{"compound": "Cs5Nb2S4Br9", "space_group": "Immm, #71", "system": "point defect V(Nb)^{0}, 40-atom supercell", "method": "PBEsol+DMFT", "maximum PM-phase persistent d-shell moment [Bohr magnetons]": 0.372, "maximum instantaneous local moment of a d shell [Bohr magnetons]": 1.646}
{"compound": "CoPdNi2", "space_group": "P-6m2", "system": "(11-20) surface, 3.8 Å film", "method": "PBEsol+DMFT", "maximum PM-phase persistent d-shell moment [Bohr magnetons]": 1.672, "maximum instantaneous local moment of a d shell [Bohr magnetons]": 1.909, "quasiparticle mass renormalization": 4.412}
{"compound": "CsCuF3", "space_group": "I4/mcm, #140", "method": "PBEsol+DMFT", "maximum PM-phase persistent d-shell moment [Bohr magnetons]": 0.950, "maximum instantaneous local moment of a d shell [Bohr magnetons]": 0.980}
{"compound": "HfZr2Au2NiAl3", "space_group": "Amm2, #38", "method": "PBEsol+DMFT", "maximum PM-phase persistent d-shell moment [Bohr magnetons]": 0.027, "maximum instantaneous local moment of a d shell [Bohr magnetons]": 1.011, "quasiparticle mass renormalization": 1.016}
{"compound": "LaCoSb2", "space_group": "P4/nmm, #129", "system": "point defect V(La)^{0}, 32-atom supercell", "method": "PBEsol+DMFT", "maximum PM-phase persistent d-shell moment [Bohr magnetons]": 0.659, "maximum instantaneous local moment of a d shell [Bohr magnetons]": 1.513}
{"compound": "Mg2Pt4Pd2B", "system": "(101) surface slab, t_film ≈ 9 Å, surface ∥ parent {111}_cubic, outermost Mg → Hg", "method": "PBEsol+DMFT", "maximum PM-phase persistent d-shell moment [Bohr magnetons]": 0.014, "maximum instantaneous local moment of a d shell [Bohr magnetons]": 0.661, "quasiparticle mass renormalization": 1.003}
{"compound": "Cr5Al(100) surface", "space_group": "Cmmm, #65", "system": "8.2 Å slab", "method": "PBEsol+DMFT", "maximum PM-phase persistent d-shell moment [Bohr magnetons]": 1.130, "maximum instantaneous local moment of a d shell [Bohr magnetons]": 2.437, "quasiparticle mass renormalization": 1.691}
{"compound": "YFe6Ga6", "space_group": "Immm, #71", "method": "PBEsol+DMFT", "maximum PM-phase persistent d-shell moment [Bohr magnetons]": 1.446, "maximum instantaneous local moment of a d shell [Bohr magnetons]": 2.155}